## CdHgZn2S4 (#82), Hg_Cd⁰, 32-atom simulation cell, with respect to the elemental phases
LDA results
remark: doubtful: it includes the strain energy of another functional's geometry
ΔEf: 0.75 eV

## ScInGaN3 (Cc), neutral Sc vacancy, 36-atom cell, from the pure elements
PBEsol results
ΔEf: 9.79 eV

## TiCo4Pt (F-43m), neutral Pt vacancy, 24-atom cell, from the pure elements
r2SCAN results
remark: doubtful
ΔEf: 3.14 eV

## MnCoPt6 (#123), V_Pt⁰ (next to 4 Mn and 8 Pt), 32-atom simulation cell, with respect to the elemental phases
r2SCAN results
remark: not the ground state
ΔEf: 1.67 eV

## Ti3Ta2Ge3 (#193), C_i⁰, 32-atom simulation cell, with respect to the elemental phases
HSE06 results
remark: doubtful: it includes the strain energy of another functional's geometry
ΔEf: -2.39 eV

## HfPt9Zn2 (#123), B_i⁰, 24-atom simulation cell, with respect to the elemental phases
PET-MAD-S 1.6 (machine-learned potential) results
ΔEf: 0.04 eV

## ScTiPd2 (#123), Ti_Sc⁰, 32-atom simulation cell, with respect to the elemental phases
PET-MAD-S 1.6 (machine-learned potential) results
ΔEf: 1.05 eV

## ZnSnSi2O7 (#15), Sn_i⁰, 44-atom simulation cell, with respect to the elemental phases
PBEsol+D3(BJ) results
remark: doubtful: it includes the strain energy of another functional's geometry
ΔEf: 3.61 eV

## Zr4NbCN4 (R-3m), neutral Nb-on-Zr antisite (next to 3 C and 3 N), 30-atom cell, from the pure elements
r2SCAN results
ΔEf: 1.17 eV

## Ag4Al7 (#1), Al_Ag⁰ (site 3 of 4), 33-atom supercell, Al-rich conditions
HSE06 results
remark: doubtful: it includes the strain energy of another functional's geometry
ΔEf: 0.13 eV

## RbHg2InTe4 (#23), Rb_i⁰, 32-atom simulation cell, with respect to the elemental phases
LDA results
remark: doubtful: it includes the strain energy of another functional's geometry
ΔEf: -1.33 eV

## HfPtS4 (#164), V_S⁰ (next to 3 Hf), 24-atom simulation cell, with respect to the elemental phases
r²SCAN+D3(BJ) results
ΔEf: 4.52 eV

## ordered Hf0.5Zr0.5O2 (#88), V_Zr⁰, 24-atom simulation cell, with respect to the elemental phases
LDA results
remark: doubtful: it includes the strain energy of another functional's geometry
ΔEf: 17.73 eV

## Sc2PBi (#160), V_Sc⁰ (site 1 of 2), 28-atom simulation cell, with respect to the elemental phases
PBEsol results
ΔEf: 3.10 eV

## RbMgBO3 (#198), Li_i⁰, 24-atom simulation cell, with respect to the elemental phases
PET-OMat-S+D3(BJ) (machine-learned potential) results
ΔEf: 0.99 eV

## TaNbWCo9 (#38), W_Co⁰ (next to 8 Co, 2 Nb, 1 Ta and 1 W), 24-atom simulation cell, with respect to the elemental phases
optB86b-vdW results
remark: doubtful: it includes the strain energy of another functional's geometry
ΔEf: 1.53 eV